PBEsol predicts that GeSi₅ (P-3m1, #164) (-2% uniaxial strain along [0001]) (remark: without LO-TO splitting) has a highest Γ-point phonon frequency of 513 cm^-1. PET-OMat-S (machine-learned potential) predicts that Ta₂SiGe (Pmc2₁, #26) (remark: without LO-TO splitting) has a highest Γ-point phonon frequency of 372 cm^-1. PET-OMAD-S (machine-learned potential) gives Hf₅WZn₂ (I4/mmm, #139) (remark: without LO-TO splitting) a highest Γ-point phonon frequency of 170 cm^-1. rVV10 gives C9H3F2NO2S (C2/c) (remark: without LO-TO splitting) a highest Γ-point phonon frequency of 3175 cm^-1. PET-OMat-S (machine-learned potential) predicts that Hf3RhCo4Ir4 (P2/m) (remark: without LO-TO splitting) has a highest Γ-point phonon frequency of 215 cm^-1. PBEsol gives ZnSnO₃ (P4/mbm, #127) (remark: without LO-TO splitting) a highest Γ-point phonon frequency of 901 cm^-1. PET-OMat-S+D3(BJ) (machine-learned potential) gives C6H2F4 (P21/c) (remark: doubtful: it relaxed to a cell whose proportions differ from the given one's by over 8%; without LO-TO splitting) a highest Γ-point phonon frequency of 3198 cm^-1. MACE-MPA-0 (machine-learned potential) gives InBi₂Se₄ (Pbam, #55) (remark: doubtful: it relaxed to a cell whose proportions differ from the given one's by over 8%; without LO-TO splitting) a highest Γ-point phonon frequency of 163 cm^-1. WC gives Ba₂ZnB₂O₆ (R-3m, #166) (remark: without LO-TO splitting) a highest Γ-point phonon frequency of 1197 cm^-1. PET-MAD-S 1.6 (machine-learned potential) predicts that V₂PdCuS₄ (P312, #149) (remark: without LO-TO splitting) has a highest Γ-point phonon frequency of 501 cm^-1. rVV10 predicts that C₆H₄BClF₃AsO₂ (C2/c, #15) (remark: without LO-TO splitting) has a highest Γ-point phonon frequency of 3549 cm^-1. PET-OMAD-S (machine-learned potential) predicts that Pb3Sn2ZnS6 (C2/m) (remark: without LO-TO splitting) has a highest Γ-point phonon frequency of 295 cm^-1. PET-OMat-S (machine-learned potential) gives MgK₂SiSe₄ (I-42m, #121) (remark: without LO-TO splitting) a highest Γ-point phonon frequency of 414 cm^-1. PET-OMAD-S (machine-learned potential) predicts that Li₂CdMg (F-43m, #216) (remark: without LO-TO splitting) has a highest Γ-point phonon frequency of 333 cm^-1. PET-OMat-S (machine-learned potential) predicts that Mg₂Pb₅S₅Se₂ (Cm, #8) (remark: without LO-TO splitting) has a highest Γ-point phonon frequency of 253 cm^-1. PBEsol predicts that Al3CoNi (P3m1) (remark: without LO-TO splitting) has a highest Γ-point phonon frequency of 383 cm^-1.